First-principles data

DFT-r2SCAN run on Pd4Ag3Bi in I4/mmm finished: nearest neighbours (Pd–Ag) = 2.77 Å, nearest neighbours (Pd–Bi) = 2.82 Å